With r2SCAN meta-GGA, we obtain for tetragonal La438 (space group I4/mmm, tetragonal) (pressurized to 2 GPa) a N(E) within ~0.4 eV of EF of 0.214 states/eV per atom. With r2SCAN meta-GGA, we obtain for tetragonal Zr8C4N (space group P-4m2, tetragonal) a N(E) within ~0.4 eV of EF of 0.437 states/eV per atom.